Calculated properties

RuO2F2 in P41212 was studied in r²SCAN, where its principal EFG component V_zz at the Ru site equals -2.19 ×10²¹ V/m², its (V_xx − V_yy)/V_zz at the Ru site equals 0.61, its unsigned quadrupole coupling constant (QCC) of Ru equals 24.3 MHz, its highest pure quadrupole resonance frequency of ruthenium equals 6.86 MHz, its principal EFG component V_zz at the O site equals 4.84 ×10²¹ V/m² and its (V_xx − V_yy)/V_zz at the O site equals 0.40.
Within r²SCAN, Sn2Ag2Ba in C2/m, monoclinic is found to have a principal EFG component V_zz at the Ba site of 2.05 ×10²¹ V/m², a (V_xx − V_yy)/V_zz at the Ba site of 0.02, an unsigned quadrupole coupling constant (QCC) of Ba of 11.7 MHz, a highest pure quadrupole resonance frequency of barium of 5.84 MHz, a principal EFG component V_zz at the Ag site of -0.94 ×10²¹ V/m² and a (V_xx − V_yy)/V_zz at the Ag site of 0.19.
Within r²SCAN, AlRuY in Pnma, orthorhombic is found to have a principal EFG component V_zz at the Y site of 2.83 ×10²¹ V/m², a (V_xx − V_yy)/V_zz at the Y site of 0.69, a principal EFG component V_zz at the Ru site of -5.40 ×10²¹ V/m², a (V_xx − V_yy)/V_zz at the Ru site of 0.38, an unsigned quadrupole coupling constant (QCC) of Ru of 60.1 MHz and a highest pure quadrupole resonance frequency of ruthenium of 17.6 MHz.
Within r²SCAN, AgPd8La3 in R3m, rhombohedral is found to have a principal EFG component V_zz at the Ag site of -2.12 ×10²¹ V/m² and a (V_xx − V_yy)/V_zz at the Ag site of 0.00.
Within r2SCAN+rVV10, Re2TlCsO8 in P-3m1, trigonal is found to have a principal EFG component V_zz at the Cs site of -12.1 ×10²¹ V/m², a (V_xx − V_yy)/V_zz at the Cs site of 0.00, an unsigned quadrupole coupling constant (QCC) of Cs of 1.00 MHz, a highest pure quadrupole resonance frequency of cesium of 0.215 MHz, a principal EFG component V_zz at the Tl site of -8.28 ×10²¹ V/m² and a (V_xx − V_yy)/V_zz at the Tl site of 0.00.
anhydrous calcium sulfate in I41/a, tetragonal was studied in r²SCAN, where its principal EFG component V_zz at the Ca site equals -0.028 ×10²¹ V/m², its (V_xx − V_yy)/V_zz at the Ca site equals 0.00, its unsigned quadrupole coupling constant (QCC) of Ca equals 0.027 MHz, its highest pure quadrupole resonance frequency of calcium equals 0.006 MHz, its principal EFG component V_zz at the S site equals 0.41 ×10²¹ V/m² and its (V_xx − V_yy)/V_zz at the S site equals 0.00.
Within r²SCAN, CdRbPO4 in P21/m, monoclinic is found to have a principal EFG component V_zz at the P site of 1.20 ×10²¹ V/m² and a (V_xx − V_yy)/V_zz at the P site of 0.42.
C10H18N2NiO8 in P21/c, monoclinic was studied in r2SCAN+rVV10, where its principal EFG component V_zz at the N site equals -7.32 ×10²¹ V/m², its (V_xx − V_yy)/V_zz at the N site equals 0.09, its unsigned quadrupole coupling constant (QCC) of N equals 3.62 MHz, its highest pure quadrupole resonance frequency of nitrogen equals 2.79 MHz, its principal EFG component V_zz at the Ni site equals -2.33 ×10²¹ V/m² and its (V_xx − V_yy)/V_zz at the Ni site equals 0.06.
MgNbZnIn in Pmmm was studied in r²SCAN, where its principal EFG component V_zz at the Mg site equals 2.05 ×10²¹ V/m², its (V_xx − V_yy)/V_zz at the Mg site equals 0.19, its unsigned quadrupole coupling constant (QCC) of Mg equals 9.89 MHz, its highest pure quadrupole resonance frequency of magnesium equals 2.95 MHz, its principal EFG component V_zz at the Nb site equals -2.27 ×10²¹ V/m² and its (V_xx − V_yy)/V_zz at the Nb site equals 0.84.
Within r²SCAN, MgAgF6 in P-31c, trigonal is found to have a principal EFG component V_zz at the F site of 25.1 ×10²¹ V/m² and a (V_xx − V_yy)/V_zz at the F site of 0.12.
Within r²SCAN, Cu3Se2Br in Cc, monoclinic is found to have a principal EFG component V_zz at the Br site of -2.81 ×10²¹ V/m², a (V_xx − V_yy)/V_zz at the Br site of 0.24, an unsigned quadrupole coupling constant (QCC) of Br of 21.0 MHz and a highest pure quadrupole resonance frequency of bromine of 10.6 MHz.
Within r²SCAN, AgLi2PO4 in I-42m, tetragonal is found to have a principal EFG component V_zz at the P site of -0.38 ×10²¹ V/m², a (V_xx − V_yy)/V_zz at the P site of 0.00, a principal EFG component V_zz at the O site of 8.21 ×10²¹ V/m², a (V_xx − V_yy)/V_zz at the O site of 0.17, an unsigned quadrupole coupling constant (QCC) of O of 5.08 MHz and a highest pure quadrupole resonance frequency of oxygen of 1.51 MHz.
MnCs3O3 in P-1, triclinic was studied in r2SCAN+U, where its principal EFG component V_zz at the Mn site equals 4.53 ×10²¹ V/m², its (V_xx − V_yy)/V_zz at the Mn site equals 0.23, its unsigned quadrupole coupling constant (QCC) of Mn equals 36.1 MHz and its highest pure quadrupole resonance frequency of manganese equals 10.7 MHz.
vistepite (SnMn4H2Si4B2O18) was studied in r2SCAN+U, where its principal EFG component V_zz at the B site equals -0.37 ×10²¹ V/m², its (V_xx − V_yy)/V_zz at the B site equals 0.52, its unsigned quadrupole coupling constant (QCC) of B equals 0.367 MHz and its highest pure quadrupole resonance frequency of boron equals 0.191 MHz.
Within r2SCAN+rVV10, C14H18F2N6O6 in P-1, triclinic is found to have a principal EFG component V_zz at the F site of 28.3 ×10²¹ V/m² and a (V_xx − V_yy)/V_zz at the F site of 0.07.
MoW3Te6Se2 in P-6m2, hexagonal was studied in r2SCAN+rVV10, where its principal EFG component V_zz at the Mo site equals -9.21 ×10²¹ V/m², its (V_xx − V_yy)/V_zz at the Mo site equals 0.00, its unsigned quadrupole coupling constant (QCC) of Mo equals 4.90 MHz, its highest pure quadrupole resonance frequency of molybdenum equals 1.47 MHz, its principal EFG component V_zz at the Se site equals -11.4 ×10²¹ V/m² and its (V_xx − V_yy)/V_zz at the Se site equals 0.00.
TiLiCsF6 in Pbcn, orthorhombic was studied in r²SCAN, where its principal EFG component V_zz at the Li site equals -0.049 ×10²¹ V/m², its (V_xx − V_yy)/V_zz at the Li site equals 0.91, its unsigned quadrupole coupling constant (QCC) of Li equals 0.048 MHz, its highest pure quadrupole resonance frequency of lithium equals 0.027 MHz, its principal EFG component V_zz at the Ti site equals 1.16 ×10²¹ V/m² and its (V_xx − V_yy)/V_zz at the Ti site equals 0.78.
Within r²SCAN, Co4Ti2HfAs4 in Pm, monoclinic is found to have a principal EFG component V_zz at the Hf site of -14.6 ×10²¹ V/m², a (V_xx − V_yy)/V_zz at the Hf site of 0.74, an unsigned quadrupole coupling constant (QCC) of Hf of 1193 MHz and a highest pure quadrupole resonance frequency of hafnium of 241 MHz.
Pd2MgYAs2 in P63/mmc, hexagonal was studied in r²SCAN, where its principal EFG component V_zz at the Y site equals 1.08 ×10²¹ V/m², its (V_xx − V_yy)/V_zz at the Y site equals 0.00, its principal EFG component V_zz at the Mg site equals 0.75 ×10²¹ V/m², its (V_xx − V_yy)/V_zz at the Mg site equals 0.00, its unsigned quadrupole coupling constant (QCC) of Mg equals 3.61 MHz and its highest pure quadrupole resonance frequency of magnesium equals 1.08 MHz.
Within r2SCAN+U, PuBaNaCl6 in P-31c, trigonal is found to have a principal EFG component V_zz at the Na site of 0.07 ×10²¹ V/m², a (V_xx − V_yy)/V_zz at the Na site of 0.11, an unsigned quadrupole coupling constant (QCC) of Na of 0.175 MHz, a highest pure quadrupole resonance frequency of sodium of 0.088 MHz, a principal EFG component V_zz at the Ba site of -0.40 ×10²¹ V/m² and a (V_xx − V_yy)/V_zz at the Ba site of 0.04.
Within r²SCAN, Sr2RhIr in Amm2 is found to have a principal EFG component V_zz at the Rh site of 7.94 ×10²¹ V/m² and a (V_xx − V_yy)/V_zz at the Rh site of 0.49.
Al3Co2Mn in P4/mmm, tetragonal was studied in r²SCAN, where its principal EFG component V_zz at the Mn site equals 2.41 ×10²¹ V/m², its (V_xx − V_yy)/V_zz at the Mn site equals 0.00, its unsigned quadrupole coupling constant (QCC) of Mn equals 19.3 MHz, its highest pure quadrupole resonance frequency of manganese equals 5.78 MHz, its principal EFG component V_zz at the Co site equals 0.87 ×10²¹ V/m² and its (V_xx − V_yy)/V_zz at the Co site equals 0.00.
Cs3NaPu2Br9 in P-3m1 was studied in r2SCAN+U, where its principal EFG component V_zz at the Na site equals -0.05 ×10²¹ V/m², its (V_xx − V_yy)/V_zz at the Na site equals 0.87, its unsigned quadrupole coupling constant (QCC) of Na equals 0.132 MHz and its highest pure quadrupole resonance frequency of sodium equals 0.074 MHz.
Within r²SCAN, ThPr2S5 in Pnma, orthorhombic is found to have a principal EFG component V_zz at the Th site of 15.1 ×10²¹ V/m², a (V_xx − V_yy)/V_zz at the Th site of 0.47, an unsigned quadrupole coupling constant (QCC) of Th of 1136 MHz and a highest pure quadrupole resonance frequency of thorium of 328 MHz.